Computed values

| crystal | space group | case | theory | result |
|---|---|---|---|---|
| YAlN2 | #33 | - | r2SCAN+D3(BJ)-ATM | volume per atom 14 Å³ per atom |
| ordered GaSe0.75S0.25 | #12 | two-dimensional crystal, thickness of 2 layers | rVV10 | calculated band gap 1.2 eV |
| SnC6Si | I-4 | - | PET-OMat-S (machine-learned potential) | single-crystal elastic constant C44 231.3 GPa; maximum zone-centre vibrational frequency of the computational cell 975.6 cm^-1; polycrystalline Poisson's ratio ν (Hill average) 0.198; estimated Vickers hardness (empirical correlation) 27.86 GPa; polycrystalline longitudinal sound velocity 9.822 km s⁻¹; isotropic aggregate VS 6.029 km s⁻¹ |
| Ir3Pt | #139 | (100) surface, 7.7 Å thick | r2SCAN meta-GGA | mean density of states in a window of roughly ±0.2 eV centred on EF 1.365 states/eV per atom |